compound; symmetry; case; method; remark; surface energy σ [J/m²]
MnP-type PW; Pnma, no. 62; (001) face, 9.4 Å thick layer; SevenNet-l3i5 (machine-learned potential); -; 1.7
Ce2NiSi3; P-6m2, no. 187; (11-20) face, 6.0 Å thick layer; MACE-MPA-0 (machine-learned potential); -; 1.3
Ta2VC3; Immm; (010) surface, 6.5 Å film; r2SCAN; -; 1.6
awaruite (FeNi3); -; (111) face, 10.2 Å thick layer; vdW-DF-C09; doubtful: it includes the strain energy of another functional's geometry; 2.8
Ti3MoN2; Imm2; (010) surface, 4.1 Å film; PBEsol; -; 2.0
AlAsInSb; R3m, no. 160; (11-20) face, 4.3 Å thick layer; PBEsol; -; 0.5
FeNiS2Tl; I-4m2, no. 119; (100) face, 3.7 Å thick layer; PBEsol; not the ground state; 0.6
SSeTlYb; R3m, no. 160; (11-20) face, 4.2 Å thick layer; PBE; -; 0.4
AsGa5N2P2; R3m, no. 160; (11-20) face, 7.2 Å thick layer; r2SCAN; doubtful: it includes the strain energy of another functional's geometry; 0.4
As3Ga4Sb; Cm, no. 8; (010) face, 10.2 Å thick layer; SevenNet-l3i5 (machine-learned potential); -; 0.4
VWCN; R3m; (11-20) surface, 7.6 Å film; PBEsol; doubtful: it includes the strain energy of another functional's geometry; 2.6
Li3Ga2; R-3m; (10-11) surface, 10.9 Å film; r2SCAN+D3(BJ); doubtful: it includes the strain energy of another functional's geometry; 1.0